Calculated properties

Q: What does r²SCAN + transition-state theory with a kT/h prefactor give for an unsaturated bond on a Si atom bonded to three O atoms, close to the interface of SiO2 on Si0.5Ge0.5(001) strained to match Si (3.6 Å into the amorphous SiO2 from interface 2, total charge 0, reaction: Si-H + HCl → Si-Cl + H2) (remark: one path at one site in one model; the products have a lower arrangement; not checked against measurements)?
A: The log10 of the zero-point-corrected reverse rate per second (at 125 °C) is -13.1 and the log10 of the zero-point-corrected reverse rate per second (at 400 °C) is -2.2.

Q: What does HISS give for the O interstitial at the SiO2/Si0.75Ge0.25(001) interface (Si0.75Ge0.25 strained to Si) (Si0.75Ge0.25, 0.8 Å from interface 2, bonding to Si: 2 at charge 0, 2 at charge -2) (remark: one site in one model; shallow levels aren't counted)?
A: The stable charge across the gap of Si0.75Ge0.25 is 0.00 e.

Q: What does DFT (r2SCAN) give for the complex formed by a C-on-O substitution and a Ti-on-In substitution in cubic In2O3 (charge +1, on the In site with 6 O at 2.13 to 2.23 Å, atom: Ti with 1 C at 1.94 Å and 5 O at 2.00 to 2.10 Å, part of the defect)?
A: The Bader charge of Ti (ground state) is 2.07 e.

Task: estimate the PBEsol on HSE06 geometries result for W on Ga's site in beta-Ga2O3 (C2/m) (charge +1, spin 1, on the Ga site with 6 O at a mean 2.00 Å, about C1 symmetry, nucleus: Ga with 4 O at 1.82 to 1.87 Å, 3.36 Å from the atom with the most spin).
Answer: quadrupole coupling eQVzz/h of ⁶⁹Ga 19.1 MHz and net spin on the atom (in its Voronoi cell) 0.008 electrons

Task: estimate the DD-r²SCAN result for the complex formed by an O-on-C substitution and a Sc-on-Si substitution in 4H-SiC (P63mc) (hexagonal C site plus cubic (k) Si site, M(q = +1) = 0 μ_B, M(q = 0) = 1 μ_B).
Answer: mass-weighted displacement ΔQ between the charge states (+1/0) 2.80 amu^½ Å and largest displacement of an atom between the charge states (+1/0) 0.51 Å

Q: What does DFT (r2SCAN) give for the complex formed by a C-on-As substitution and a B vacancy defect in cubic BAs (charge -1, C3v symmetry, local vibrational mode: the 4th highest of 5, in a phonon gap) (remark: the ground state's spin is unsure; another spin is lower in r2SCAN)?
A: The share of the mode's kinetic energy (on the defect's C) is 0.61, the share of the mode's kinetic energy (on a B 1.63 Å from the defect's C, the highest in share of 3 such) is 0.10, the share of the mode's kinetic energy (on a B 1.63 Å from the defect's C, the 2nd highest in share of 3 such) is 0.08, the share of the mode's kinetic energy (on a B 1.63 Å from the defect's C, the 3rd highest in share of 3 such) is 0.08 and the angle of the motion from a ⟨111⟩ direction (for the defect's C) is 9 degrees.

Task: estimate the B3LYP-D4/C-PCM result for the TS2 structure on the Sc–N cleavage pathway of Sc(OH)F(H2O)-NHSc(OH)2(H2O) (a molecular model of ScN) reacting with HF in water (3 further explicit waters, etchant at 1 mol/L, a path on which the metal first binds the new group; at this point: Sc-N breaks and H transfer).
Answer: Sc-N distance (bond to the leaving group) 2.836 Å and magnitude of the imaginary frequency 154 cm-1

Task: estimate the r²SCAN+rVV10 result for SiMe3Cl adsorbed on fluorinated anatase TiO2(001), with 4.7 terminal F per nm² (coverage 0.78 per nm², intact) (remark: not checked against measurements; the real surface's reconstruction is left out; at best metastable, as a reacted form is lower in r2SCAN+rVV10).
Answer: adsorption energy (negative if bound) -0.56 eV